Compound & Case & Method & Remark & Isotropic ¹¹⁹Sn hyperfine coupling a [MHz] & Axial ¹¹⁹Sn hyperfine coupling b (A∥ = a + 2b) [MHz] \\
\hline
rutile SnO$_{2}$ & In–Ga complex (In$_\text{Sn}$–Ga$_\text{Sn}$), charge -1, spin 1/2, about Cs symmetry, nucleus: Sn with 6 O at 2.04 to 2.07 Å, 4.78 Å from the atom with the most spin & r2SCAN on HSE06 geometries & the isotropic part lacks core polarization & 19.8 & 0.46 \\